{"compound": "Si0.75Ge0.25(001)/SiO2 interface with Si0.75Ge0.25 pseudomorphically strained to Si", "system": "Si dangling bond (backed by two Si and one Ge, a centre of the Pb family) with added O near the interface, Si0.75Ge0.25 side of interface 1, d = 0.9 Å", "method": "hybrid DFT (HSE06)", "remark": "one site in one model; a lower structure may be missing; the passivant also bonds to other atoms; includes a wider rearrangement of the stack; its rebonding leaves an atom further out short of a bond; this method missed its lab check", "thermodynamic charge transition level ε(+1/0) referenced to the Si0.75Ge0.25 valence band maximum [eV]": 0.12, "thermodynamic charge transition level ε(0/-1) referenced to the Si0.75Ge0.25 valence band maximum [eV]": 0.88}
{"compound": "S on Si's site with added H near the interface of pseudomorphic Si0.75Ge0.25 on Si(001)", "system": "3.4 Å from interface 1 on the Si side", "method": "DFT (r2SCAN)", "remark": "one site in one model; the same calculation in HSE06 missed its lab check", "thermodynamic charge transition level ε(+1/0) referenced to the Si0.75Ge0.25 valence band maximum [eV]": 0.46}
{"compound": "interstitial O near the interface of HfO2/SiO2 on Si0.75Ge0.25(001) strained to Si", "system": "0.9 Å into the amorphous SiO2 from interface 1, the upper (001) face of Si0.75Ge0.25 against SiO2, bonded to 2 Si at charge 0, bonded to 2 Si at charge -2", "method": "TASK", "remark": "one site in one model; a metastable level in HSE06; its rebonding leaves an atom further out short of a bond; the defect moves or rebonds away from this site; not converged with the cell's size; the same calculation in HSE06 missed its lab check", "thermodynamic charge transition level ε(0/-1) referenced to the Si0.75Ge0.25 valence band maximum [eV]": 0.49}